Computed values

When the (001) surface of Ba2CuWO6 in I4/mmm (ending in half a plane of Ba over O) is calculated with r2SCAN, the surface energy is 1.01 J/m².